With HSE03, we obtain for a two-dimensional crystal of AgO3Se (P21/m) (thickness 1 layer) a WF of 6.12 eV.
With r2SCAN, we obtain for Ga replacing Pb (site 2 of 3) in HgPb3Sn2Te6 (Pm) (1 out of 6) a unit cell dimension a of 7.848 Å, a b-axis length of 4.481 Å, a c lattice constant of 11.06 Å, an average distance from the dopant site to its 6 nearest neighbors of 3.089 Å and a relative change in volume per atom of -2.886 %.
Calculations on a neutral vacancy on the Co sublattice in CoNb2Rh (P4/mmm) (32-atom simulation cell) with PBEsol yield a density of states N(E) averaged over approximately E_F ± 0.4 eV of 1.020 states/eV per atom.
With PBEsol, we obtain for the (100) facet of Al2AuCaPt (P4/nmm) (8.6-Å-thick slab) (remark: doubtful) a density of states N(E) averaged over approximately E_F ± 0.2 eV of 0.599 states/eV per atom.
With PBEsol, we obtain for CuGaHg2S3Te (Cm) an alloy formation enthalpy from the I-42m parent compounds CuHg2GaS4 and CuHg2GaTe4 of 22.48 meV per atom.
Calculations on C2GaGeV4 (P-6m2) with PBEsol yield a bulk modulus of 196 GPa.
With PBEsol, we obtain for AsGa6P5 (C2) (remark: doubtful) an electron effective mass m* of 0.38 m_0.
Calculations on the (001) facet of Ge2NbSc2Ti (P-4m2) (22.0-Å-thick slab) with LDA yield a theoretical electronic band gap of 0.00 eV.
Calculations on Pb replacing In (site 2 of 4) in AuInSn (Cm) (1 out of 12) with PBEsol yield an energy of substitution of 0.41 eV.
With PBEsol, we obtain for AsGeMgP (I212121) a polycrystalline transverse sound velocity of 2.755 km s⁻¹ and a Debye temperature from elastic constants of 321.4 K.
With HSE06, we obtain for Al2CaLaSi2 (C2/m) a mean atomic volume of 22.6 Å³/atom.
With DD-RSH-CAM, we obtain for a neutral V-on-Ag antisite in KAg2VO4 (I-42m) (32-atom cell) a theoretical ε(lowest unoccupied) − ε(highest occupied) of 0.000 eV, a total spin moment per cell of 4 μ_B and a maximum site-projected spin moment of 1.639 μ_B.
Calculations on Cd substituting for Ca (6-fold site) in Ca5Ir3O12 (P-62m) (1 in 10) with vdW-DF2 yield a density of states N(E) averaged over approximately E_F ± 0.4 eV of 0.599 states/eV per atom.
Calculations on V4Rh (C2/m) with PBEsol yield a lowest zone-centre optic mode frequency (negative when imaginary) of 146.7 cm^-1.
Calculations on the (100) facet of InKTe2 (I4/mcm) (17.1-Å-thick slab) with PBEsol yield an E_vac − E_CBM of 4.13 eV.
Calculations on Co3NiPd (Cmcm) with r2SCAN yield a mean atomic volume of 11.7 Å³/atom.